Ca2 Ce1 Se6 Tl3 (C2/m, No. 12) / r2SCAN+rVV10 / electronic density of states at the Fermi level N(E_F) 0.53 per eV per atom
Ta5Nb (Cmmm) / DFT-r2SCAN / electronic density of states at the Fermi level N(E_F) 1.28 per eV per atom
Tb11Pd4In9 (Cmmm) / DFT-r2SCAN / electronic density of states at the Fermi level N(E_F) 0.50 per eV per atom
Ga2 In3 (C2/c, No. 15) / DFT-r2SCAN / electronic density of states at the Fermi level N(E_F) 0.39 per eV per atom
Ba5RhAu2 (Pbam) / DFT-r2SCAN / electronic density of states at the Fermi level N(E_F) 0.71 per eV per atom
B10 La2 O19 Y1 (C2, No. 5) / DFT-r2SCAN / electronic density of states at the Fermi level N(E_F) 0.18 per eV per atom
Gd5 Mg3 (P4/mmm, No. 123) / DFT-r2SCAN / electronic density of states at the Fermi level N(E_F) 0.70 per eV per atom
As2 N1 Rh2 Sr2 (C2/m, No. 12) / DFT-r2SCAN / electronic density of states at the Fermi level N(E_F) 0.71 per eV per atom
Ag3 Cl10 Rb4 (I4/mmm, No. 139) / r2SCAN+rVV10 / electronic density of states at the Fermi level N(E_F) 0.26 per eV per atom
Ca3 Ni7 Pt2 (R-3m, No. 166) / DFT-r2SCAN / electronic density of states at the Fermi level N(E_F) 0.61 per eV per atom
La1 Tl1 Zn1 (P6_3/mmc, No. 194) / DFT-r2SCAN / electronic density of states at the Fermi level N(E_F) 0.31 per eV per atom
Ga7 Sr1 (C2/m, No. 12) / DFT-r2SCAN / electronic density of states at the Fermi level N(E_F) 0.22 per eV per atom
Ga3 Mg4 Pt1 (Pmm2, No. 25) / DFT-r2SCAN / electronic density of states at the Fermi level N(E_F) 0.31 per eV per atom
Ge4 Pd4 Y3 (Immm, No. 71) / DFT-r2SCAN / electronic density of states at the Fermi level N(E_F) 0.56 per eV per atom
Ca2 O6 Sc1 Zr1 (P2_1/c, No. 14) / DFT-r2SCAN / electronic density of states at the Fermi level N(E_F) 0.69 per eV per atom
YRh5 (P6/mmm) / DFT-r2SCAN / electronic density of states at the Fermi level N(E_F) 1.16 per eV per atom
Ti2N (dititanium nitride) (P-3m1, No. 164) / DFT-r2SCAN / electronic density of states at the Fermi level N(E_F) 0.75 per eV per atom
Ti2PdAu (P4/mmm) / DFT-r2SCAN / electronic density of states at the Fermi level N(E_F) 0.78 per eV per atom
Cu6 Hf1 Sc5 (Cmmm, No. 65) / DFT-r2SCAN / electronic density of states at the Fermi level N(E_F) 0.59 per eV per atom
Cu2 Sn1 Sr2 (C2/c, No. 15) / DFT-r2SCAN / electronic density of states at the Fermi level N(E_F) 0.18 per eV per atom
F1 La6 P5 (C2/m, No. 12) / r2SCAN+rVV10 / electronic density of states at the Fermi level N(E_F) 0.30 per eV per atom
C1 F1 La2 (R3m, No. 160) / DFT-r2SCAN / electronic density of states at the Fermi level N(E_F) 0.46 per eV per atom
Ag1 Gd1 Mg3 Pd2 Y2 (Amm2, No. 38) / DFT-r2SCAN / electronic density of states at the Fermi level N(E_F) 0.74 per eV per atom
ZrPdZn2 (P21/m) / DFT-r2SCAN / electronic density of states at the Fermi level N(E_F) 0.73 per eV per atom